Simulation summary

InS (indium monosulfide) (R-3m, rhombohedral); r2SCAN+rVV10 with independent particles and HSE06's gap; spread of the onset of absorption between polarisations 1.39 eV; electronic permittivity by independent particles 6.52; limiting solar efficiency of a film 500 nm thick 25.8 %; absorption coefficient at 589 nm 2.30 per μm
SnPo (Fm-3m, cubic); HSE06; computed band gap 0.00 eV
Ti2O3 (titanium sesquioxide) (Immm, orthorhombic), gap: own, wavelength: 390, thickness: 30; r2SCAN+U; computed height of the onset of absorption above the band gap 0.52 eV; computed Kane energy of the transition across the least direct gap 0.00 eV; refractive index at 390 nm 2.73; birefringence at 390 nm 0.530
HfTiO4 (hafnium titanate) (Pbcn, orthorhombic), (011) surface; r2SCAN; surface energy 1.24 J/m²